Task: estimate the DFT-r2SCAN result for tetragonal La2PbSnO6 (I4/m).
Answer: theoretical smallest direct gap 1.900 eV

Q: What does HSE06@PBE give for orthorhombic ordered Ga0.8Al0.2P (Imm2) (under biaxial strain of -3.6% in the (001) plane)?
A: The theoretical smallest direct gap is 2.477 eV.

Q: What does DFT-r2SCAN give for Ge2SSe (R-3m) (at 1 GPa)?
A: The volume is 20.4 Å³/atom.

Task: estimate the rev-vdW-DF2 result for monoclinic MoSn2Se6 (C2/m) (in the unit cell of MoSn2S6).
Answer: net magnetic moment 0.05 μB/atom

Task: estimate the DFT-PBE result for orthorhombic TaMoIrCo5 (Amm2) (under biaxial strain of +3% in the (001) plane).
Answer: longest distance from Ir to its first shell of neighbours 2.708 Å and strain normal to the (001) plane -2.048 %

Task: estimate the DFT-PBE result for Ru2CoNiSi8 (P2/m) (at 1.5 GPa).
Answer: lattice constant a 6.583 Å, lattice constant b 3.815 Å, lattice constant c 7.026 Å, density 5.390 g/cm³, mean distance to the nearest neighbour 2.330 Å and shortest distance from Si to its first shell of neighbours 2.282 Å

Task: estimate the Stillinger-Weber (force field) result for trigonal Cd2HgS2Se (P3m1) (under biaxial strain of -0.8% in the (0001) plane).
Answer: energy relative to the unstrained cell 1.252 meV/atom and mean in-plane stress, positive in tension -0.977 GPa

Task: estimate the PET-MAD-S 1.6 (machine-learned potential) result for BaCdF4 (R-3m).
Answer: shear modulus (Hill average) 12.69 GPa, Young's modulus (Hill average) 36.09 GPa, elastic constant C11 84.62 GPa, elastic constant C12 76.49 GPa, elastic constant C13 61.09 GPa and elastic constant C33 125.0 GPa

Task: estimate the DFT-PBE result for monoclinic ordered MgSe0.4Te0.6 (C2/m) (remark: doubtful).
Answer: mean electronic relative permittivity 8.010 and long-wavelength refractive index (mean over directions) 2.830

Q: What does DFT-PBEsol give for orthorhombic Na2LiS3 (Amm2)?
A: The lattice constant a is 5.170 Å, the lattice constant b is 12.74 Å, the lattice constant c is 7.337 Å, the density is 2.049 g/cm³ and the mean distance to the nearest neighbour is 2.449 Å.

Task: estimate the DFT-PBE result for orthorhombic YZr2Ni3Al3 (Imm2).
Answer: density of states within about 0.4 eV of the Fermi level 0.595 states/eV per atom

Q: What does DFT-r2SCAN give for cubic SrNbO3 (+1% equibiaxial strain in (001), other strain components zero)?
A: The density of states within about 0.2 eV of the Fermi level is 0.250 states/eV per atom, the energy relative to the unstrained cell is 3.301 meV/atom and the mean in-plane stress, positive in tension is 4.298 GPa.

Q: What does DFT-PBE give for L12 TiZn3 (Pm-3m)?
A: The density of states within about 0.2 eV of the Fermi level is 0.771 states/eV per atom, the mean Fermi velocity is 3.647 10⁵ m/s, the shear modulus (Hill average) is 54.13 GPa, the Young's modulus (Hill average) is 139.0 GPa, the elastic constant C11 is 142.0 GPa and the elastic constant C12 is 90.01 GPa.

Task: estimate the r2SCAN+D3(BJ) result for rhombohedral Cs4TiGeCl12 (R-3m) (remark: doubtful).
Answer: mean electron effective mass 3.61 m_e

Task: estimate the GW (G₀W₀@PBE) result for trigonal InGaAlP3 (P3m1) (under biaxial strain of -2% in the (0001) plane).
Answer: theoretical band gap 1.67 eV

Task: estimate the PET-MAD-S 1.6 (machine-learned potential) result for a nanosheet of indium antimonide (remark: without LO-TO splitting).
Answer: highest zone-center phonon frequency 163 cm-1